GeSi2N4 [Pm], +1.5% uniaxial strain along [100] by DFT-PBE -> average volume per atom 11.3 Å³/atom
MgZnO2 [#8], (100) biaxial strain, ε∥ = +2%, ε⊥ = 0 by DFT-PBEsol -> conduction-band effective mass 0.26 m_0
Ag12Sn3Sb [#25] by MACE-MPA-0 (machine-learned potential) -> bulk modulus K 65 GPa
Pd4Au3Ag2In3 [#164] by PET-OMat-S (machine-learned potential) -> average volume per atom 17.8 Å³/atom
Ba3TiCr2O9 [#194] by PBE+U -> maximum site-projected spin moment 2.080 μB
FeCoB2 [#119], under biaxial strain of -0.75% in the (001) plane by DFT-PBE -> average volume per atom 7.9 Å³/atom
MnCoPd3Ni3 [#99], uniaxial strain ∥ [001]: -1% by DFT-PBE -> DOS near EF (about ±0.2 eV) 1.107 states/eV per atom, spin polarization near the Fermi level -65.04 %, maximum site-projected spin moment 3.583 μB, strain energy Es 0.488 meV per atom, uniaxial tensile stress (negative in compression) -1.117 GPa
ZrTiSe4 [P-4m2], at 3 GPa by DFT-PBEsol (remark: doubtful) -> DOS near EF (about ±0.2 eV) 0.140 states/eV per atom
Co2Ag2AlAs [#156] by DFT (LDA) (remark: doubtful: it includes the strain energy of another functional's geometry) -> heat of formation 0.09 eV atom⁻¹
SnSiGe2 [#160] by MACE-MPA-0 (machine-learned potential) -> average volume per atom 25.3 Å³/atom
4H-carborundum [#186], under biaxial strain of +2% in the (0001) plane by DFT-PBE -> static relative permittivity 10.7; vs measured: unstrained SiC (4H, P63mc): static permittivity = 10.2
orthorhombic zinc monoantimonide, uniaxial strain ∥ [100]: +2% by DFT-r2SCAN -> frequency of the lowest Γ-point optical mode (negative values denote imaginary frequencies) 41.68 cm⁻¹